First-principles data

BSG (Si30B8O72, B:Si = 4:15), reaction B-O + H2O → B-OH + H-O of one molecule with one B-O bond, one typical site, bond length 1.36 Å, attacked B bound to 3 O, leaving O bound to 1 B and 1 Si with a bond angle of 150°, in the transition state by r2SCAN+rVV10 (remark: the glass is a bond-switching model) -> Bader charge of the attacked B 2.44 e, Bader charge of the leaving O -1.53 e, Bader charge of the molecule's O -1.36 e, Bader charge of the transferred H 0.65 e
sp²-bonded a-BN, reaction B-N + NH3 → B-NH2 + H-N of one molecule with one B-N bond, in the pristine host without the molecule, for one 1.46 Å bond chosen as representative, with 3 N around the target B and 3 B around the leaving N, at 106° and 128° to the bond by r2SCAN+rVV10 (remark: the glass is a bond-switching model) -> Bader charge of the attacked B 2.27 e, Bader charge of the leaving N -2.29 e
borophosphosilicate glass with a 3:2:14 molar ratio of boron to phosphorus to silicon (model composition Si28B6P4O75), reaction B-O + HCl → B-Cl + H-O of one molecule with one B-O bond, at one 1.37 Å bond picked for a low transition state, with the attacked B bonded to 3 O, and the leaving O to 1 B and 1 Si at an angle of 127° to the bond, before the molecule comes by r2SCAN+rVV10 (remark: the glass is a bond-switching model) -> Bader charge of the attacked B 2.43 e, Bader charge of the leaving O -1.62 e
amorphous SiBCN with 8% H (modelled as Si28B24N54C8H10), reaction B-C + HF → B-F + H-C of one molecule with one B-C bond, at one 1.59 Å bond picked for a low transition state, with the attacked B bonded to 2 N and 1 C, and the leaving C to 3 B and 1 Si at angles of 99°, 116° and 126° to the bond, in the product by r2SCAN+rVV10 (remark: the glass is a bond-switching model) -> Bader charge of the attacked B 2.35 e, Bader charge of the leaving C -2.04 e, Bader charge of the molecule's F -0.87 e, Bader charge of the transferred H 0.00 e